Crystal	Space group	Case	Method	Remark	Formation energy [eV atom⁻¹]
FeHf2N	P6_3/mmc, #194	-	TM	-	-0.85
ZnCu2Ag2	R-3m, #166	-	r2SCAN	-	0.06
B5PAs2Sb2	I-4m2	-	PBEsol	-	0.14
Cu2ThK2S4	C2/m, #12	-	r2SCAN	-	-1.44
Hg4PbS3Se2	Imm2, #44	-	OFR2	doubtful: it includes the strain energy of another functional's geometry	-0.23
SnIrTe4	P2/m, #10	-	rev-vdW-DF2	-	-0.15
AuAg9	P4/m, #83	-	r2SCAN+D4	doubtful: it includes the strain energy of another functional's geometry	-0.03
Ge2BiSb3Te8	Pm, #6	-	LDA	doubtful: it includes the strain energy of another functional's geometry	-0.09
PbH3BrClF	Pnma, #62	-	PBEsol+D3(BJ)	doubtful: it includes the strain energy of another functional's geometry	-0.22
Hg2Cs2Te3	C2/m, #12	-	HSE06	-	-0.68
HfZr2Zn3	I4/mmm	I4/mmm order with 67% unlike pairs	optPBE-vdW	doubtful: it includes the strain energy of another functional's geometry	-0.25
Au2MgF8	I422, #97	-	PBEsol	-	-1.67